At the PET-MAD-S 1.6 (machine-learned potential) level, CaCdCu4 in No. 216 shows a speed of sound (longitudinal, polycrystalline) of 4.162 km/s, an aggregate shear-wave velocity V_S of 2.184 km/s and a Debye temperature (elastic) of 292.6 K.
At the PET-OMAD-S (machine-learned potential) level, In2AlGa3P6 in P1 shows a speed of sound (longitudinal, polycrystalline) of 5.464 km/s, an aggregate shear-wave velocity V_S of 2.998 km/s and a Debye temperature (elastic) of 356.2 K.